orthorhombic La2In (Cmcm) | r2SCAN meta-GGA | heat of formation -0.44 eV/atom
monoclinic TiRhSn (Cm) | r2SCAN meta-GGA | elastic stiffness constant C46 -1.1 GPa
monoclinic Sr2CeCu2Se5 (C2/m) | HSE06 hybrid DFT | calculated band gap 1.10 eV
monoclinic Pt2Bi3Sb (P21) | r²SCAN+rVV10 | Fermi-level density of states 0.23 per eV per atom
monoclinic Li3Pb2PaSe6 (C2/m) | r²SCAN+rVV10 | Vzz(Pb) 1.54 ×10²¹ V/m² | Pb quadrupolar asymmetry parameter ηQ 0.84 | Vzz(Pa) -2.65 ×10²¹ V/m² | Pa quadrupolar asymmetry parameter ηQ 0.91
tetragonal CaY2GaN (P4/mmm) | r2SCAN meta-GGA | σ_abs/V for a small spherical nanoparticle in water at λ = 400–700 nm 14 μm²/μm³ | σ_abs/V for a small spherical nanoparticle in water at λ = 700–1350 nm 4.7 μm²/μm³
tetragonal Rb2NiBr4Cl2 (I4/mmm) | r²SCAN+U+rVV10 | Ni local moment 1.04 μB | Br local moment -0.10 μB | Cl local moment -0.07 μB
trigonal Ba3MnSn2O9 (P-3m1) | r²SCAN+U | average manganese spin moment with its induced spin polarisation included 3 μB
rhombohedral Sn3Ge2Te6 (R-3m) | r²SCAN+rVV10 | average partial charge on tin by Bader partitioning 0.68 e | average partial charge on germanium by Bader partitioning 0.39 e | average partial charge on tellurium by Bader partitioning -0.47 e
Ag4SiTe5 (I4) | r²SCAN+rVV10 | ε″ (interband, 0.5 eV) 72 | ε″ (interband, 0.75 eV) 50 | ε″ (interband, 1 eV) 29 | ε″ (interband, 1.25 eV) 18 | ε″ (interband, 1.5 eV) 11 | ε″ (interband, 2 eV) 8.3
RbKSe2 (P-62m) | r²SCAN + spin-orbit coupling | band gap Eg including spin-orbit coupling (r2SCAN) 0.95 eV
monoclinic MgPtAl3 (P21/m) | r2SCAN meta-GGA | ε′(633 nm) -11 | imaginary permittivity ε″ at 633 nm 22
Y3RhGa3Ge2 (P-62m) | r2SCAN meta-GGA | unsigned quadrupole coupling constant (QCC) of Ga 40.9 MHz | highest-frequency Ga NQR line 20.6 MHz | Vzz(Ge) -11.5 ×10²¹ V/m² | Ge quadrupolar asymmetry parameter ηQ 0.00 | unsigned quadrupole coupling constant (QCC) of Ge 54.4 MHz | highest-frequency Ge NQR line 9.06 MHz
tetragonal Sr2GaTaO6 (I4/m) | r²SCAN shifted to the HSE06 gap | lowest photon energy with direct absorption coefficient α_dir ≥ 1 μm⁻¹ 5.89 eV | calculated onset energy in excess of the band gap Eg 0.19 eV | lowest photon energy with direct absorption coefficient α_dir ≥ 10 μm⁻¹ 6.25 eV | direct-transition absorption coefficient α(589 nm) 0.00 per μm | ideal PCE at 0.5 μm absorber thickness (direct transitions only) 0.0 %
cubic ordered Sr0.75Ca0.25O (Pm-3m) | r²SCAN shifted to the HSE06 gap | n∞ 1.82 | electronic dielectric constant 3.33 | RI at 589 nm 1.86 | Abbe no. 37 | lowest photon energy with direct absorption coefficient α_dir ≥ 1 μm⁻¹ 4.95 eV | calculated onset energy in excess of the band gap Eg 0.08 eV
Ni5IrZn4 (P4/mmm), 193Ir Mössbauer spectrum | r2SCAN meta-GGA | Ir IS vs. Ir metal 0.49 mm/s
tetragonal Sc3Ru2In (P4/mmm) | r2SCAN meta-GGA | average partial charge on scandium by Bader partitioning 1.47 e | average partial charge on ruthenium by Bader partitioning -1.72 e | average partial charge on indium by Bader partitioning -0.97 e
monoclinic Y2HgO4 (C2/m) | r2SCAN meta-GGA | hole effective mass at 14° from the a* axis 2.1 m0 | hole eff. mass (14° from c) 3.9 m0 | mh* (∥ b) 4.7 m0
AgBi2PdO6 (R3) | r2SCAN meta-GGA | magnetization M 0.10 μB/atom
monoclinic Li2In2GeS6 (Cc) | r2SCAN meta-GGA | Vzz(Ge) 0.71 ×10²¹ V/m² | Ge quadrupolar asymmetry parameter ηQ 0.15 | unsigned quadrupole coupling constant (QCC) of Ge 3.37 MHz | highest-frequency Ge NQR line 0.560 MHz
monoclinic CaRh2Sb2 (C2/m) | r2SCAN meta-GGA | Bader volume averaged over Ca sites 14.9 Å3 | Bader volume averaged over Rh sites 22.4 Å3 | Bader volume averaged over Sb sites 25.2 Å3
monoclinic W2CuP3 (C2/m) | r2SCAN meta-GGA | nearest-neighbour Cu–P distance 2.30 Å | nearest-neighbour W–P distance 2.42 Å
NaRa4Sb3O12 (Im-3m) | r2SCAN meta-GGA | VB1–VB2 splitting 0.00 eV
cubic RbK2CrH6 (Fm-3m) | r2SCAN meta-GGA | electron effective mass 0.96 m0
tetragonal Ba5Sb2O2 (P4/mmm) | r²SCAN+rVV10 | electron occupation of the 5p subshell per barium atom 5.9 | centroid of the occupied Ba 5p PDOS (E_VBM = 0) -13.15 eV | electron occupation of the 5s subshell per antimony atom 1.8 | centroid of the occupied Sb 5s PDOS (E_VBM = 0) -7.80 eV | electron occupation of the 5p subshell per antimony atom 4.8 | centroid of the occupied Sb 5p PDOS (E_VBM = 0) -0.99 eV
orthorhombic Th2FeB10 (Pbam) | r2SCAN meta-GGA | worst-axis resistivity scaling figure of merit ρ0 × λ 28.0 ×10⁻¹⁶ Ω m²
Sr3NiInO6 (C2/c) | r²SCAN+U | opposite-spin valence band edge below the VBM 0.73 eV | opposite-spin CBM relative to the overall CBM 1.57 eV
tetragonal SrMg2ZnGe (I4mm) | r2SCAN meta-GGA | Bader volume averaged over Sr sites 20.6 Å3 | Bader volume averaged over Mg sites 8.9 Å3 | Bader volume averaged over Zn sites 37.4 Å3 | Bader volume averaged over Ge sites 41.4 Å3
Fr5PuO6 (C2/m) | r²SCAN+rVV10 | Pu local moment 1.20 μB
Ir2CrAl (P4/mmm) | r2SCAN meta-GGA | ε″ (interband, 3 eV) 28 | ε″ (interband, 5 eV) 8.0
monoclinic La2CrTaN5 (P21) | r2SCAN meta-GGA | E(VB) − E(VB−1) in the spin channel of the valence-band maximum 0.00 eV
cubic ScCoBi (F-43m) | r2SCAN meta-GGA | Bader volume averaged over Sc sites 12.0 Å3 | Bader volume averaged over Co sites 17.9 Å3 | Bader volume averaged over Bi sites 31.1 Å3